Within HSE06-D3(BJ)//r2SCAN+rVV10 with a CCSD(T) cluster correction, the etch step (*O)3Si(CH3) + HF(g) + H2O(g) → (*O)2SiF(CH3) + *OH + H2O(g) (HF breaking the Si-O back bond, with H2O as the proton's relay) on α-cristobalite SiO2(101) slab terminated by 4.9 single Si–OH groups per nm² of surface (1.63 nm² cell) (remark: r2SCAN+rVV10 missed its lab check on barriers; a better way to the gas may need less) is found to have an overall energy barrier (largest increase from any state to a subsequent one, including desorption) of 1.89 eV.
Within HSE06 hybrid DFT, the complex formed by an interstitial H atom and an interstitial H atom in m-HfO2 (net spin 1 μB at charge +1 and 0 μB at charge 0, in a metastable form at charge +1) (remark: one charge is never the lowest (negative U)) is found to have a (+1/0) thermodynamic transition level above the valence band edge of 1.53 eV and a (+1/0) thermodynamic transition level below the conduction band edge of 4.19 eV.
Au at an Ta site in a-Ta2N (mean over sites) was studied in r2SCAN meta-GGA (remark: not checked against measurements; a learned potential made the glass; some hops differ from the host atom's; only 1 site gave a value; sites were chosen for an easy hop of the host's atom), where its defect-pair binding energy with a neighbouring V_Ta (positive: attractive, negative: repulsive) equals 0.47 eV and its vacancy-hop activation energy relative to Ta self-diffusion (migration barrier difference minus binding energy) equals -0.85 eV.
an extra ruthenium atom in H-free silicon oxycarbide glass containing 9% C (charge 0, mean over cells) was studied in PBEsol on r2SCAN geometries (remark: not checked against measurements; the glass is a bond-switching model; an electronic state is unsure; a saddle is unconfirmed), where its E_m for migration 10 Å away from the lowest-energy site equals 3.20 eV.
Within HSE06 on r2SCAN geometries, an O atom (bonded to 1 In, 1 Ga and 1 Zn; 2.76 Å from the defect) at an O vacancy holding one H (charge +1; as H on metal; the missing O was bonded to 1 In, 2 Ga and 1 Zn; nearest metals Ga at 2.0 Å, Ga at 2.0 Å, Zn at 2.1 Å, In at 2.4 Å and Zn at 3.7 Å) in low-density a-InGaZnO4 model with ρ = 5.24 g·cm⁻³ (remark: such values missed their lab check; a learned potential made the glass; the structure isn't a minimum in HSE06) is found to have a C_Q(¹⁷O) of -2.68 MHz.
an isolated Al⁰–Fe⁰ atom pair (lowest electronic state found) was studied in scalar-relativistic r2SCAN, where its energy of the second-lowest electron configuration found relative to the lowest at r = 1.2 Å equals 0.02 eV, its energy of the second-lowest electron configuration found relative to the lowest at r = 1.3 Å equals 0.09 eV, its energy of the second-lowest electron configuration found relative to the lowest at r = 1.4 Å equals 0.52 eV, its energy of the second-lowest electron configuration found relative to the lowest at r = 1.6 Å equals 0.02 eV, its energy of the second-lowest electron configuration found relative to the lowest at r = 1.8 Å equals 0.12 eV and its energy of the second-lowest electron configuration found relative to the lowest at r = 2 Å equals 0.37 eV.
a single Co adatom on Ru(0001), with a full layer of H in fcc hollows was studied in r2SCAN+rVV10 (remark: this method missed its lab check on barriers), where its adatom migration barrier for hopping in the most favorable direction equals 0.407 eV.
Within harmonic transition-state theory on r2SCAN+rVV10//rev-vdW-DF2, the reaction Ni(tmeda)Cl2* + Al* → Ni(tmeda)Cl* + AlCl* on Al/Ni-terminated NiAl(110) (tmeda: tetramethylethylenediamine) (remark: the same calculation in rev-vdW-DF2 missed its lab check on barriers) is found to have a 200 °C forward rate constant per site at unit coverages, log10(k/s⁻¹) of 9.8, a 300 °C forward rate constant per site at unit coverages, log10(k/s⁻¹) of 10.3, a 400 °C forward rate constant per site at unit coverages, log10(k/s⁻¹) of 10.7 and a log10 of the reverse rate constant in s⁻¹ at 300 °C, per site at unit coverages of -5.9.
The complex formed by an interstitial O atom and a P dopant on a Si site in β-Si3N4 (space group P6_3/m, hexagonal) (in its lowest form at each charge) was studied in r2SCAN meta-GGA (remark: the pair may not be bound; not checked against measurements), where its (+1/0) thermodynamic transition level above the valence band edge equals 0.43 eV, its pressure derivative of the (+1/0) level position above the valence-band maximum equals -8 meV/GPa and its pressure dependence of the (+1/0) level depth below E_C, d(E_C − E_T)/dP equals 22 meV/GPa.
Within r2SCAN meta-GGA, Ag migration by the vacancy mechanism in CuAl2 (space group I4/mcm) (on Al's site, paired with a vacancy of Al) (remark: not checked against measurements) is found to have a solute–vacancy binding enthalpy at 0 K (positive when the pair is bound) of 0.34 eV.
the complex of Rh(C2H5)(PF3)2 with Zn(C2H5)Cl formed when RhCl(PF3)2 and Zn(C2H5)2 exchange ligands in the gas phase (singlet) was studied in r2SCAN-D4//ωB97X-D3(BJ) (remark: not checked against measurements), where its 298 K enthalpy referenced to the isolated reactants equals -173.5 kJ/mol.
Within r2SCAN meta-GGA, a S dopant on an O site in wurtzite BeO (space group P6_3mc, hexagonal) (neutral) is found to have an on-site spring constant k_min of sulfur in the most compliant direction of 26.3 eV/Å², an intermediate principal value of the onsite force-constant tensor Φ_ii of the sulfur atom of 26.3 eV/Å² and an on-site spring constant k_max of sulfur in the direction of greatest stiffness of 26.4 eV/Å².